Computed values

* one excess H2O in molecular or dissociated (2 OH) form in a-InGaZnO (In/Ga/Zn = 1/3/2), at a site beside a void where it rests at charge 0 as two hydroxyls, with O bonded to Ga at 1.94 Å, In at 2.32 Å, and O bonded to Ga at 1.89 Å, In at 2.17 Å: HISS (remark: a learned potential made the glass; not checked against measurements, and a related check on crystals missed; one site in one model) ΔE(molecule → 2 OH) -0.25 eV
* Li-Mg-Ga compound LiMg2Ga (space group #225), r2SCAN structure: HSE06 + Boltzmann transport with a constant relaxation time (remark: the same calculation in r2SCAN missed its lab check on Hall coefficients for a constant mean free path) ordinary RH at 295 K (low-field limit, negative if electron-like) 7.45 ×10⁻¹⁰ m³/C